Relaxed structures from a DFT study of the etch step (*Si)2SnCl2 + Cl(g) → (*Si)SnCl3 + *Si• (Cl• breaking the Sn-Si back bond, from the Sn side; once the site has reacted with 1 Cl2; Sn in place of the reacting Si atom) on Si(100)-(2×1), with one Cl on each dimer atom

They can include metastable forms and reference structures, such as a clean host or a free molecule. Learned potentials proposed many of the starting structures, and made any amorphous part.

A slab (Cl10H16Si55Sn), relaxed in r2SCAN+rVV10 with the first 32 atoms held:
82
Lattice="10.8715 0 0 0 10.8715 0 0 0 27.5" pbc="T T F"
H 0.81 0.81 6
H 6.24 0.8 6
H 1.91 1.91 6
H 7.35 1.91 6
H 3.52 3.52 6
H 8.96 3.52 6
H 4.63 4.63 6
H 10.07 4.63 6
H 0.8 6.24 6
H 6.24 6.24 6
H 1.91 7.35 6
H 7.35 7.35 6
H 3.52 8.96 6
H 8.96 8.96 6
H 4.63 10.07 6
H 10.07 10.07 6
Si 0 0 6.93
Si 5.44 0 6.93
Si 2.72 2.72 6.93
Si 8.15 2.72 6.93
Si 0 5.44 6.93
Si 5.44 5.44 6.93
Si 2.72 8.15 6.93
Si 8.15 8.15 6.93
Si 4.08 1.36 8.29
Si 9.51 1.36 8.29
Si 1.36 4.08 8.29
Si 6.79 4.08 8.29
Si 4.08 6.79 8.29
Si 9.51 6.79 8.29
Si 1.36 9.51 8.29
Si 6.79 9.51 8.29
Si 8.141 0.009 9.646
Si 10.853 2.746 9.635
Si 2.689 5.46 9.641
Si 5.432 8.154 9.64
Si 2.734 10.863 9.635
Si 5.459 2.704 9.653
Si 8.148 5.42 9.668
Si 0.023 8.123 9.65
Si 1.355 1.374 10.923
Si 4.066 4.093 10.925
Si 9.507 9.489 10.938
Si 6.768 6.788 10.996
Si 4.102 9.519 11.017
Si 6.817 1.366 11.071
Si 9.521 4.079 11.064
Si 1.348 6.769 11.089
Si 10.85 0.025 12.232
Si 2.733 2.729 12.245
Si 5.331 5.451 12.33
Si 8.194 8.109 12.3
Si 2.733 8.189 12.394
Si 5.479 10.831 12.425
Si 8.181 2.723 12.473
Si 10.862 5.398 12.505
Si 4.017 1.355 13.627
Si 1.322 9.588 13.628
Si 1.357 3.88 13.747
Si 6.753 4.182 13.688
Si 6.905 9.452 13.728
Si 9.554 1.26 13.775
Si 9.486 6.814 13.841
Si 4.095 6.881 13.795
Si 2.272 0.442 14.898
Si 5.394 2.733 14.904
Si 10.464 8.68 14.9
Si 0.51 2.078 14.981
Si 7.596 5.958 14.993
Si 5.948 7.725 14.966
Si 8.714 10.289 14.974
Sn 2.445 5.554 15.398
Cl 0.049 5.561 16.036
Cl 6.579 1.585 16.103
Cl 4.3 3.736 16.385
Cl 2.966 0.007 16.784
Cl 0.328 8.603 16.82
Cl 5.551 8.302 16.892
Cl 0.117 2.366 16.977
Cl 7.793 5.374 16.957
Cl 8.491 10.394 17.026
Cl 2.87 6.199 17.625

A slab (Cl11H16Si55Sn, net moment 1 μB), relaxed in r2SCAN+rVV10 with the first 32 atoms held:
83
Lattice="10.8715 0 0 0 10.8715 0 0 0 27.5" pbc="T T F"
H 0.81 0.81 6
H 6.24 0.8 6
H 1.91 1.91 6
H 7.35 1.91 6
H 3.52 3.52 6
H 8.96 3.52 6
H 4.63 4.63 6
H 10.07 4.63 6
H 0.8 6.24 6
H 6.24 6.24 6
H 1.91 7.35 6
H 7.35 7.35 6
H 3.52 8.96 6
H 8.96 8.96 6
H 4.63 10.07 6
H 10.07 10.07 6
Si 0 0 6.93
Si 5.44 0 6.93
Si 2.72 2.72 6.93
Si 8.15 2.72 6.93
Si 0 5.44 6.93
Si 5.44 5.44 6.93
Si 2.72 8.15 6.93
Si 8.15 8.15 6.93
Si 4.08 1.36 8.29
Si 9.51 1.36 8.29
Si 1.36 4.08 8.29
Si 6.79 4.08 8.29
Si 4.08 6.79 8.29
Si 9.51 6.79 8.29
Si 1.36 9.51 8.29
Si 6.79 9.51 8.29
Si 8.141 0.01 9.646
Si 10.853 2.747 9.635
Si 2.689 5.461 9.641
Si 5.433 8.152 9.64
Si 2.734 10.862 9.636
Si 5.459 2.705 9.654
Si 8.148 5.419 9.67
Si 0.023 8.124 9.651
Si 1.356 1.376 10.922
Si 4.066 4.095 10.924
Si 9.508 9.491 10.938
Si 6.765 6.787 11
Si 4.104 9.516 11.017
Si 6.818 1.366 11.07
Si 9.519 4.078 11.066
Si 1.35 6.77 11.09
Si 10.85 0.029 12.231
Si 2.736 2.729 12.244
Si 5.328 5.449 12.337
Si 8.195 8.109 12.3
Si 2.733 8.191 12.396
Si 5.482 10.829 12.422
Si 8.182 2.722 12.475
Si 10.863 5.398 12.505
Si 4.023 1.354 13.621
Si 1.326 9.598 13.624
Si 1.362 3.882 13.744
Si 6.755 4.185 13.692
Si 6.909 9.453 13.73
Si 9.557 1.262 13.777
Si 9.491 6.82 13.837
Si 4.105 6.894 13.8
Si 2.28 0.449 14.899
Si 5.402 2.724 14.9
Si 10.478 8.682 14.897
Si 0.515 2.08 14.98
Si 7.607 5.959 14.996
Si 5.958 7.728 14.977
Si 8.724 10.285 14.971
Sn 2.445 5.56 15.397
Cl 6.596 1.585 16.097
Cl 0.091 5.584 16.083
Cl 4.285 3.699 16.384
Cl 2.973 0.02 16.778
Cl 0.37 8.616 16.805
Cl 5.507 8.279 16.894
Cl 0.114 2.372 16.972
Cl 7.818 5.37 16.954
Cl 8.491 10.369 17.022
Cl 2.927 6.063 17.719
Cl 2.763 8.236 19.241

A slab (Cl11H16Si55Sn, net moment 1 μB), relaxed in r2SCAN+rVV10 with the first 32 atoms held:
83
Lattice="10.8715 0 0 0 10.8715 0 0 0 27.5" pbc="T T F"
H 0.81 0.81 6
H 6.24 0.8 6
H 1.91 1.91 6
H 7.35 1.91 6
H 3.52 3.52 6
H 8.96 3.52 6
H 4.63 4.63 6
H 10.07 4.63 6
H 0.8 6.24 6
H 6.24 6.24 6
H 1.91 7.35 6
H 7.35 7.35 6
H 3.52 8.96 6
H 8.96 8.96 6
H 4.63 10.07 6
H 10.07 10.07 6
Si 0 0 6.93
Si 5.44 0 6.93
Si 2.72 2.72 6.93
Si 8.15 2.72 6.93
Si 0 5.44 6.93
Si 5.44 5.44 6.93
Si 2.72 8.15 6.93
Si 8.15 8.15 6.93
Si 4.08 1.36 8.29
Si 9.51 1.36 8.29
Si 1.36 4.08 8.29
Si 6.79 4.08 8.29
Si 4.08 6.79 8.29
Si 9.51 6.79 8.29
Si 1.36 9.51 8.29
Si 6.79 9.51 8.29
Si 8.14 0.01 9.647
Si 10.869 2.72 9.639
Si 8.162 5.417 9.637
Si 2.694 5.465 9.643
Si 0.028 8.125 9.649
Si 5.406 8.172 9.64
Si 2.733 0.002 9.663
Si 5.448 2.697 9.654
Si 4.059 4.088 10.93
Si 6.782 6.798 10.925
Si 9.535 9.512 10.933
Si 1.365 1.382 10.991
Si 9.506 4.05 11.02
Si 6.786 1.34 11.07
Si 1.383 6.802 11.092
Si 4.072 9.51 11.067
Si 5.429 5.42 12.248
Si 8.133 8.172 12.232
Si 2.698 2.814 12.329
Si 0.044 10.825 12.294
Si 8.188 2.677 12.427
Si 10.834 5.418 12.401
Si 2.754 8.164 12.506
Si 5.428 10.853 12.475
Si 6.795 4.135 13.639
Si 9.432 6.828 13.638
Si 9.569 1.241 13.717
Si 3.964 1.405 13.701
Si 4.28 6.804 13.74
Si 1.263 4.037 13.792
Si 1.332 9.533 13.838
Si 6.893 9.473 13.76
Si 5.402 2.776 14.922
Si 7.701 5.885 14.912
Si 10.342 8.557 14.908
Si 2.194 0.54 15.001
Si 0.421 2.183 14.967
Si 6.077 7.658 14.985
Si 8.731 10.307 14.967
Sn 2.614 5.683 15.377
Cl 6.533 1.573 16.117
Cl 2.582 8.018 16.106
Cl 4.455 3.915 16.413
Cl 8.13 5.203 16.8
Cl 10.405 7.84 16.834
Cl 10.671 2.562 16.882
Cl 2.771 0.319 16.96
Cl 5.803 8.125 16.954
Cl 8.619 10.544 17.014
Cl 1.775 5.142 17.569
Cl 3.844 5.966 19.039

A slab (Cl11H16Si55Sn), relaxed in r2SCAN+rVV10 with the first 32 atoms held:
83
Lattice="10.8715 0 0 0 10.8715 0 0 0 27.5" pbc="T T F"
H 0.81 0.81 6
H 6.24 0.8 6
H 1.91 1.91 6
H 7.35 1.91 6
H 3.52 3.52 6
H 8.96 3.52 6
H 4.63 4.63 6
H 10.07 4.63 6
H 0.8 6.24 6
H 6.24 6.24 6
H 1.91 7.35 6
H 7.35 7.35 6
H 3.52 8.96 6
H 8.96 8.96 6
H 4.63 10.07 6
H 10.07 10.07 6
Si 0 0 6.93
Si 5.44 0 6.93
Si 2.72 2.72 6.93
Si 8.15 2.72 6.93
Si 0 5.44 6.93
Si 5.44 5.44 6.93
Si 2.72 8.15 6.93
Si 8.15 8.15 6.93
Si 4.08 1.36 8.29
Si 9.51 1.36 8.29
Si 1.36 4.08 8.29
Si 6.79 4.08 8.29
Si 4.08 6.79 8.29
Si 9.51 6.79 8.29
Si 1.36 9.51 8.29
Si 6.79 9.51 8.29
Si 10.859 2.733 9.636
Si 8.153 5.416 9.644
Si 2.696 5.458 9.644
Si 0.012 8.138 9.649
Si 5.421 8.164 9.64
Si 2.736 10.87 9.641
Si 8.132 0.017 9.652
Si 5.466 2.688 9.654
Si 1.369 1.384 10.948
Si 4.078 4.074 10.918
Si 9.509 9.515 10.948
Si 9.482 4.039 11.036
Si 6.773 6.784 10.955
Si 4.111 9.541 11.036
Si 6.801 1.35 11.102
Si 1.355 6.797 11.071
Si -0.001 0.025 12.255
Si 2.75 2.736 12.273
Si 5.413 5.405 12.274
Si 8.134 8.153 12.263
Si 10.81 5.408 12.392
Si 2.741 8.215 12.393
Si 8.172 2.696 12.499
Si 5.455 10.851 12.498
Si 1.296 3.959 13.628
Si 4.192 6.859 13.631
Si 4.014 1.406 13.738
Si 6.74 4.134 13.736
Si 9.43 6.809 13.688
Si 1.338 9.6 13.677
Si 9.592 1.268 13.795
Si 6.881 9.43 13.796
Cl 2.538 5.605 14.676
Si 10.474 8.553 14.822
Si 7.64 5.936 14.946
Si 2.221 0.501 14.961
Si 0.522 2.211 14.978
Si 5.933 7.636 14.989
Si 8.782 10.238 14.988
Si 5.367 2.78 15.069
Cl 6.627 1.531 16.105
Cl 4.364 3.779 16.545
Cl 0.327 7.99 16.694
Cl 0.044 2.792 16.897
Cl 8.151 5.411 16.879
Cl 5.361 8.093 16.904
Cl 2.745 10.868 16.882
Cl 8.666 10.35 17.05
Cl 2.533 5.829 18.589
Sn 0.228 6.051 19.194
Cl 0.423 8.128 20.332

A slab (Cl11H16Si55Sn), relaxed in r2SCAN+rVV10 with the first 32 atoms held:
83
Lattice="10.8715 0 0 0 10.8715 0 0 0 27.5" pbc="T T F"
H 0.81 0.81 6
H 6.24 0.8 6
H 1.91 1.91 6
H 7.35 1.91 6
H 3.52 3.52 6
H 8.96 3.52 6
H 4.63 4.63 6
H 10.07 4.63 6
H 0.8 6.24 6
H 6.24 6.24 6
H 1.91 7.35 6
H 7.35 7.35 6
H 3.52 8.96 6
H 8.96 8.96 6
H 4.63 10.07 6
H 10.07 10.07 6
Si 0 0 6.93
Si 5.44 0 6.93
Si 2.72 2.72 6.93
Si 8.15 2.72 6.93
Si 0 5.44 6.93
Si 5.44 5.44 6.93
Si 2.72 8.15 6.93
Si 8.15 8.15 6.93
Si 4.08 1.36 8.29
Si 9.51 1.36 8.29
Si 1.36 4.08 8.29
Si 6.79 4.08 8.29
Si 4.08 6.79 8.29
Si 9.51 6.79 8.29
Si 1.36 9.51 8.29
Si 6.79 9.51 8.29
Si 10.861 2.731 9.637
Si 8.155 5.416 9.643
Si 2.696 5.459 9.645
Si 0.013 8.136 9.648
Si 5.42 8.165 9.641
Si 2.737 10.87 9.64
Si 8.132 0.018 9.652
Si 5.464 2.689 9.654
Si 4.077 4.075 10.921
Si 9.509 9.511 10.945
Si 1.369 1.379 10.95
Si 9.485 4.04 11.035
Si 6.775 6.786 10.951
Si 4.111 9.545 11.039
Si 6.799 1.352 11.101
Si 1.357 6.798 11.073
Si 0.004 0.011 12.255
Si 2.743 2.737 12.276
Si 5.419 5.406 12.272
Si 8.134 8.154 12.261
Si 10.805 5.415 12.394
Si 2.742 8.219 12.397
Si 8.171 2.698 12.494
Si 5.454 10.856 12.505
Si 1.286 3.959 13.628
Si 4.205 6.867 13.625
Si 4.01 1.414 13.745
Si 6.751 4.144 13.736
Si 9.43 6.82 13.688
Si 1.336 9.592 13.695
Si 9.581 1.253 13.779
Si 6.886 9.433 13.796
Cl 2.555 5.608 14.669
Si 0.511 2.197 14.948
Si 10.483 8.539 14.856
Si 2.22 0.502 14.968
Si 7.656 5.934 14.964
Si 5.945 7.633 14.987
Si 8.789 10.229 14.994
Si 5.378 2.789 15.064
Cl 6.621 1.528 16.099
Cl 4.407 3.807 16.56
Cl 0.24 7.91 16.72
Cl 2.725 0.036 16.901
Cl 10.793 2.746 16.87
Cl 8.178 5.417 16.881
Cl 5.356 8.107 16.897
Cl 8.662 10.369 17.051
Sn 1.49 4.778 18.634
Cl 2.414 2.866 19.706
Cl 10.271 4.825 19.772

A slab (Cl11H16Si55Sn), relaxed in r2SCAN+rVV10 with the first 32 atoms held:
83
Lattice="10.8715 0 0 0 10.8715 0 0 0 27.5" pbc="T T F"
H 0.81 0.81 6
H 6.24 0.8 6
H 1.91 1.91 6
H 7.35 1.91 6
H 3.52 3.52 6
H 8.96 3.52 6
H 4.63 4.63 6
H 10.07 4.63 6
H 0.8 6.24 6
H 6.24 6.24 6
H 1.91 7.35 6
H 7.35 7.35 6
H 3.52 8.96 6
H 8.96 8.96 6
H 4.63 10.07 6
H 10.07 10.07 6
Si 0 0 6.93
Si 5.44 0 6.93
Si 2.72 2.72 6.93
Si 8.15 2.72 6.93
Si 0 5.44 6.93
Si 5.44 5.44 6.93
Si 2.72 8.15 6.93
Si 8.15 8.15 6.93
Si 4.08 1.36 8.29
Si 9.51 1.36 8.29
Si 1.36 4.08 8.29
Si 6.79 4.08 8.29
Si 4.08 6.79 8.29
Si 9.51 6.79 8.29
Si 1.36 9.51 8.29
Si 6.79 9.51 8.29
Si 10.86 2.731 9.637
Si 8.155 5.416 9.643
Si 2.696 5.458 9.645
Si 0.014 8.135 9.647
Si 5.42 8.165 9.641
Si 2.737 10.87 9.64
Si 8.132 0.018 9.652
Si 5.463 2.689 9.654
Si 1.369 1.379 10.949
Si 4.076 4.076 10.923
Si 9.509 9.511 10.943
Si 9.485 4.04 11.036
Si 6.775 6.785 10.951
Si 4.112 9.545 11.037
Si 6.799 1.352 11.101
Si 1.358 6.798 11.074
Si 0.003 0.011 12.253
Si 2.743 2.736 12.278
Si 5.418 5.407 12.273
Si 8.134 8.153 12.259
Si 10.807 5.415 12.396
Si 2.743 8.22 12.396
Si 8.17 2.698 12.495
Si 5.454 10.856 12.504
Si 1.284 3.956 13.63
Si 4.203 6.868 13.627
Si 4.011 1.414 13.746
Si 6.749 4.145 13.738
Si 9.43 6.82 13.688
Si 1.336 9.592 13.691
Si 9.58 1.251 13.776
Si 6.886 9.432 13.794
Cl 2.566 5.618 14.671
Si 0.509 2.194 14.947
Si 10.484 8.539 14.854
Si 2.22 0.5 14.966
Si 7.656 5.935 14.965
Si 5.946 7.635 14.986
Si 8.789 10.227 14.992
Si 5.376 2.789 15.066
Cl 6.624 1.53 16.099
Cl 4.4 3.801 16.562
Cl 0.248 7.911 16.715
Cl 2.723 0.032 16.9
Cl 10.775 2.731 16.868
Cl 8.182 5.42 16.882
Cl 5.361 8.115 16.897
Cl 8.659 10.363 17.049
Sn 1.439 4.742 18.641
Cl 2.369 2.837 19.721
Cl 10.218 4.781 19.779

A slab (Cl11H16Si55Sn, net moment 1 μB), relaxed in r2SCAN+rVV10 with the first 32 atoms held:
83
Lattice="10.8715 0 0 0 10.8715 0 0 0 27.5" pbc="T T F"
H 0.81 0.81 6
H 6.24 0.8 6
H 1.91 1.91 6
H 7.35 1.91 6
H 3.52 3.52 6
H 8.96 3.52 6
H 4.63 4.63 6
H 10.07 4.63 6
H 0.8 6.24 6
H 6.24 6.24 6
H 1.91 7.35 6
H 7.35 7.35 6
H 3.52 8.96 6
H 8.96 8.96 6
H 4.63 10.07 6
H 10.07 10.07 6
Si 0 0 6.93
Si 5.44 0 6.93
Si 2.72 2.72 6.93
Si 8.15 2.72 6.93
Si 0 5.44 6.93
Si 5.44 5.44 6.93
Si 2.72 8.15 6.93
Si 8.15 8.15 6.93
Si 4.08 1.36 8.29
Si 9.51 1.36 8.29
Si 1.36 4.08 8.29
Si 6.79 4.08 8.29
Si 4.08 6.79 8.29
Si 9.51 6.79 8.29
Si 1.36 9.51 8.29
Si 6.79 9.51 8.29
Si 10.868 2.726 9.637
Si 8.151 5.419 9.629
Si 2.697 5.456 9.644
Si 0.018 8.129 9.649
Si 5.416 8.169 9.647
Si 2.731 0.01 9.667
Si 8.136 0.012 9.65
Si 5.461 2.688 9.653
Si 4.085 4.084 10.924
Si 6.793 6.793 10.942
Si 9.517 9.513 10.943
Si 1.377 1.412 11
Si 9.47 4.032 11
Si 6.79 1.336 11.091
Si 1.353 6.781 11.076
Si 4.085 9.518 11.061
Si 0.013 -0.001 12.273
Si 2.751 2.821 12.348
Si 5.435 5.414 12.263
Si 8.141 8.161 12.274
Si 10.779 5.395 12.366
Si 2.74 8.155 12.443
Si 8.186 2.673 12.465
Si 5.442 10.843 12.5
Si 4.01 1.409 13.742
Si 1.22 4.017 13.723
Si 6.793 4.132 13.686
Si 4.219 6.808 13.657
Si 9.448 6.819 13.693
Si 1.338 9.565 13.712
Si 9.561 1.228 13.784
Si 6.877 9.437 13.808
Si 7.667 5.921 14.945
Si 10.463 8.554 14.897
Si 2.218 0.488 14.973
Si 0.469 2.165 14.978
Si 5.398 2.812 15.009
Si 5.95 7.621 14.975
Si 8.751 10.24 15.006
Cl 1.731 5.474 15.13
Cl 4.302 4.071 16.241
Cl 6.525 1.678 16.282
Cl 0.167 8.026 16.797
Cl 2.758 0.026 16.898
Cl 0.039 2.712 16.908
Cl 8.152 5.374 16.874
Cl 5.414 8.048 16.919
Cl 8.585 10.42 17.057
Cl 2.636 5.925 18.735
Sn 4.668 4.755 19.229
Cl 3.701 2.616 19.639

A slab (Cl11H16Si55Sn), relaxed in r2SCAN+rVV10 with the first 32 atoms held:
83
Lattice="10.8715 0 0 0 10.8715 0 0 0 27.5" pbc="T T F"
H 0.81 0.81 6
H 6.24 0.8 6
H 1.91 1.91 6
H 7.35 1.91 6
H 3.52 3.52 6
H 8.96 3.52 6
H 4.63 4.63 6
H 10.07 4.63 6
H 0.8 6.24 6
H 6.24 6.24 6
H 1.91 7.35 6
H 7.35 7.35 6
H 3.52 8.96 6
H 8.96 8.96 6
H 4.63 10.07 6
H 10.07 10.07 6
Si 0 0 6.93
Si 5.44 0 6.93
Si 2.72 2.72 6.93
Si 8.15 2.72 6.93
Si 0 5.44 6.93
Si 5.44 5.44 6.93
Si 2.72 8.15 6.93
Si 8.15 8.15 6.93
Si 4.08 1.36 8.29
Si 9.51 1.36 8.29
Si 1.36 4.08 8.29
Si 6.79 4.08 8.29
Si 4.08 6.79 8.29
Si 9.51 6.79 8.29
Si 1.36 9.51 8.29
Si 6.79 9.51 8.29
Si 10.859 2.732 9.637
Si 8.153 5.415 9.643
Si 2.696 5.458 9.645
Si 0.014 8.137 9.648
Si 5.421 8.163 9.64
Si 2.736 10.869 9.64
Si 8.132 0.018 9.652
Si 5.465 2.69 9.654
Si 1.367 1.378 10.948
Si 4.078 4.076 10.922
Si 9.512 9.515 10.945
Si 9.48 4.039 11.037
Si 6.774 6.785 10.953
Si 4.11 9.54 11.036
Si 6.801 1.354 11.101
Si 1.355 6.796 11.074
Si 0 0.019 12.259
Si 2.746 2.734 12.271
Si 5.416 5.41 12.277
Si 8.142 8.15 12.257
Si 10.805 5.41 12.394
Si 2.737 8.218 12.397
Si 8.169 2.698 12.504
Si 5.454 10.854 12.494
Si 1.286 3.95 13.624
Si 4.196 6.868 13.63
Si 4.008 1.402 13.737
Si 6.739 4.142 13.745
Si 9.433 6.816 13.694
Si 1.332 9.595 13.689
Si 9.592 1.267 13.795
Si 6.9 9.444 13.779
Cl 2.532 5.586 14.67
Si 5.957 7.643 14.95
Si 10.485 8.541 14.856
Si 2.219 0.497 14.965
Si 0.519 2.208 14.985
Si 7.652 5.932 14.967
Si 8.796 10.236 14.993
Si 5.364 2.775 15.064
Cl 6.623 1.529 16.099
Cl 4.35 3.748 16.561
Cl 0.242 7.913 16.72
Cl 0.047 2.8 16.896
Cl 8.119 5.426 16.9
Cl 5.413 8.233 16.872
Cl 2.735 10.847 16.882
Cl 8.659 10.367 17.051
Sn 3.374 6.67 18.632
Cl 5.275 5.716 19.699
Cl 3.354 8.754 19.783
